Formula  System  Theory  Remark  Ground-state partial charge on Ru from Bader analysis [e]  Final-state Bader charge of Ru, including the core-hole charge [e]
Ru(0001) (clean surface)  surface Ru atom (bonded to 9 Ru, and to Zn of the adsorbate; level with the adsorbate-free surface's top heavy atom; one of 3 alike) beside the adsorbed product of the step ZnEt2 → ZnEt* + Et*, coverage 0.99 per nm²  r2SCAN on r2SCAN+rVV10 geometries  the product may have lower forms  -0.13  -0.39